First-principles data

Compound & System & Theory & Remark & Mean electronic dielectric constant \\
\hline
ZrO2:Sc,W (6.25 and 3.12 cat%, respectively) in the monoclinic P21/c phase & zero stress, one Zr29Sc2WO64 special quasirandom structure (SQS) & r²SCAN+rVV10 & not checked against measurements & 4.94 \\
polar orthorhombic ZrO2 (space group Pca2_1) with 6.25% of the cations replaced by Ca and 12.5% by Ta & zero stress, one Zr26Ta4Ca2O64 special quasirandom structure (SQS) & r²SCAN+rVV10 & not checked against measurements & 5.05 \\
monoclinic (P21/c) ZrO2 with Tb on 12.5% of the cation sites and compensating vacancies on 3.12% of the O sites & stress-free, one quasi-random Zr28Tb4O62 cell & DFT (r2SCAN) & not checked against measurements & 4.71 \\
tetragonal HfO2:La,W (P42/nmc, 6.25% La and 3.12% W relative to all cations) & zero stress, one Hf29La2WO64 special quasirandom structure (SQS) & hybrid DFT (HSE06) & not checked against measurements; the tetragonal cell is distorted, and is tetragonal only on average & 4.45 \\
tetragonal (P42/nmc) Hf0.5Zr0.5O2 with C on 3.12% of the anion sites and compensating vacancies on 3.12% of the O sites & stress-free, one quasi-random Hf16Zr16C2O60 cell & DFT (r2SCAN) & not checked against measurements; the tetragonal cell is distorted, and is tetragonal only on average & 5.16 \\
monoclinic (P21/c) Hf0.5Zr0.5O2 with S on 1.56% of the anion sites & zero stress, one Hf16Zr16O63S special quasirandom structure (SQS) & DFT-PBEsol & not checked against measurements & 5.27 \\
tetragonal (P42/nmc) Hf0.5Zr0.5O2 with La on 12.5% of the cation sites and F on 6.25% of the anion sites & stress-free, one quasi-random Hf14Zr14La4O60F4 cell & hybrid DFT (HSE06) & not checked against measurements; the tetragonal cell is distorted, and is tetragonal only on average & 4.35 \\
O-deficient, Pr-doped monoclinic HfO2 (P21/c), 18.8% of cation sites holding Pr and 4.69% of O sites empty for charge neutrality & zero stress, one Hf26Pr6O61 special quasirandom structure (SQS) & r²SCAN+rVV10 & not checked against measurements & 4.47 \\
HfO2:Sr,Mo (3.12 and 3.12 cat%, respectively) in the monoclinic P21/c phase & zero stress, one Hf30SrMoO64 special quasirandom structure (SQS) & hybrid DFT (HSE06) & not checked against measurements & 4.33 \\
Hf0.5Zr0.5O2:La,P (3.12 and 3.12 cat%, respectively) in the monoclinic P21/c phase & zero stress, one Hf15Zr15LaPO64 special quasirandom structure (SQS) & DFT (r2SCAN) & not checked against measurements & 4.62 \\
tetragonal (P42/nmc) HfO2 with Mg on 3.12% of the cation sites and Nb on 6.25% of the cation sites & stress-free, one quasi-random Hf29Nb2MgO64 cell & hybrid DFT (HSE06) & not checked against measurements; the tetragonal cell is distorted, and is tetragonal only on average; the cell is held, and may deform if free & 4.39 \\